- Cd2MgS3 (space group P3m1, #156), S-site Bi (Bi_{S}) (site 1 of 6), 1 in 18: PBEsol+D3 computed widest gap near the Fermi level 0.715 eV, computed gap between filled and empty levels 0.000 eV